First-principles data

| crystal | space group | system | theory | remark | result | measured |
|---|---|---|---|---|---|---|
| β-trisilicon tetranitride | P6$_{3}$/m, no. 176 | O on the N site (site 1 of 2), 1/16 substitution | LDA | - | theoretical largest gap near E$_{F}$ 3.975 eV; theoretical energy separation between the highest filled and lowest empty states 0.000 eV | undoped Si3N4 (amorphous): band gap 5.0 eV (298 K) |
| titanium(IV) oxide-II | Pbcn, no. 60 | (001) facet, d$_{slab}$ = 7.3 Å | Buckingham (force field) | - | surface formation energy 1.9 J m-2 | TiO2 (rutile, P42/mnm): mean surface energy 2.2 J/m² (calorimetry) |
| fcc copper | - | (110) facet, d$_{slab}$ = 6.3 Å | PBE | - | surface formation energy 1.9 J m-2 | Cu (Fm-3m): mean surface energy 1.72 J/m² (at melting point) |
| MgTe$_{3}$ | P$\bar{4}$2$_{1}$m, no. 113 | - | HSE06 | - | theoretical min. direct gap 1.183 eV | - |
| ordered Na$_{0.5}$Li$_{0.5}$Si$_{2}$N$_{3}$ | Cm, no. 8 | - | r2SCAN+D3(BJ) | - | hole conductivity effective mass (directional harmonic mean) 2.217 m_0; energy of mixing ΔE$_{mix}$ (reference states: NaSi$_{2}$N$_{3}$ and LiSi$_{2}$N$_{3}$, both in space group Cmc21) 12.80 meV per atom | - |
| Cd$_{3}$F$_{2}$BrCl$_{3}$ | Fmm2, no. 42 | - | PBEsol | - | average ε$_{∞}$ 3.036 | - |
| TlGaTeSe | Ima2, no. 46 | - | PBEsol | - | formation energy -0.4 eV/atom | - |
| Al$_{3}$As$_{2}$Sb | P3m1, no. 156 | (11$\bar{2}$0) facet, d$_{slab}$ = 8.3 Å | r²SCAN | - | avg. NN distance r$_{NN}$ 2.469 angstrom; height difference between the highest and lowest nuclei in the film 7.208 angstrom; minimum atomic pair distance r$_{min}$ 2.416 angstrom | - |
| TiTa$_{3}$O$_{8}$ | P2/m, no. 10 | - | r²SCAN | doubtful: it includes the strain energy of another functional's geometry | formation energy -3.0 eV/atom | - |
| Pt2Si3 | P63/mmc | (0001) surface, 12.1 Å film | revPBE+SOC | - | work function φ 4.2 eV | - |
| SnPtS$_{4}$ | P2/m, no. 10 | - | LDA | - | hole conductivity effective mass (directional harmonic mean) 0.461 m_0 | - |
| orthorhombic platinum monosilicide | Pnma, no. 62 | (010) facet, d$_{slab}$ = 7.3 Å | PBEsol | - | surface formation energy 1.8 J m-2 | - |